Computed values

molybdenum mononitride [Pnma], interstitial vanadium diffusion, lattice constants b < c < a | r²SCAN | Bader charge on V in the most stable configuration: 1.14 e | magnetic moment of V in the lowest-energy state: 0 μ_B | ΔV_rel (ground state): 15.2 Å3 | d_min(V-N) in the lowest-energy configuration: 1.87 Å | d_min(V-Mo) in the lowest-energy configuration: 2.35 Å
titanium trialuminide [I4/mmm], vanadium diffusion via vacancies, from substitutional V on the Al sublattice plus an Al vacancy, the most stable pair having V on an Ti site | r²SCAN | Bader charge on V in the most stable configuration: 0.27 e | magnetic moment of V in the lowest-energy state: 1.52 μ_B | ΔV_rel (ground state): -2.9 Å3 | d_min(V-Al) in the lowest-energy configuration: 2.63 Å | d_min(V-Ti) in the lowest-energy configuration: 2.71 Å